Calculated properties

* Zr3Ru4Ga in P4/mmm: r2SCAN interband ε2 (0.5 eV) 27, interband ε2 (0.75 eV) 13, interband ε2 (1 eV) 17, interband ε2 (1.25 eV) 23, interband ε2 (1.5 eV) 25, interband ε2 (2 eV) 22
* CrKFr2F6 in Fm-3m: HSE06 theoretical band gap 5.87 eV
* VAs3O9 in Cc: r²SCAN+U electron density of states mass 14 m_e, effective density of conduction states at 300 K 1.4e+21 per cm³, distance to the next conduction band of its spin 0.22 eV, hole mass 29 m_e, hole density of states mass 13 m_e, effective density of valence states at 300 K 1.2e+21 per cm³
* AlNi4Zr5 in P4/m: r2SCAN reflectance (450 nm) 54 %, reflectance (550 nm) 54 %, reflectance (633 nm) 58 %, reflectance (650 nm) 58 %